Calculated properties

formula	case	theory	remark	Δμ_spin of the ferromagnetic slab (coated − uncoated) [μB per molecule]
bare Ni(111)	ordered monolayer of the sulfonic acid C12H26O3S (R-SO3H → RSO3* + ½ H2, R = dodecyl), 3.85 molecules per nm², 1 per cell	r2SCAN+rVV10 on rev-vdW-DF2 geometries	not checked against measurements; uncertain by about 0.2 μB	0.2